First-principles data

1. FeSb$_2$ in Pnnm, input structure in space group 58, Pnnm: LDA (remark: doubtful: it includes the strain energy of another functional's geometry) formation energy -0.02 eV/atom; vs experimental value: formation enthalpy -15.1 kJ/mol (298 K)
2. Zr$_3$CN in R-3, -3% biaxial strain parallel to (0001), zero out-of-plane strain: LDA density of states within about 0.2 eV of the Fermi level 0.679 states/eV per atom
3. PtZrS$_4$ in P2/m, +2.4% strain along [010], no Poisson relaxation: HSE06@PBE (remark: doubtful: the step to a band edge, which was taken from another method's bands, may not hold here) theoretical smallest direct gap 1.738 eV
4. MoHfNb$_2$S$_4$Se$_4$, 2D sheet: HSEsol ionization energy 6.21 eV
5. CdCl2-type NiCl$_2$, at a pressure of 3 GPa: LDA (remark: without LO-TO splitting) highest zone-center phonon frequency 301 cm-1
6. KLaTi2O6 in Amm2, +2% uniaxial strain along [100]: PBE theoretical smallest direct gap 2.053 eV
7. GaIn$_4$P$_3$Sb$_2$ in R3m, -3% biaxial strain parallel to (11-20): WC energy relative to the unstrained cell 16.19 meV/atom, mean in-plane stress, positive in tension -3.122 GPa
8. elpasolite YLiCs$_2$Cl$_6$ in Fm-3m, +2% strain along [110], no Poisson relaxation: optB88-vdW (remark: doubtful) hole mass (harmonic mean over directions) 1.608 m_e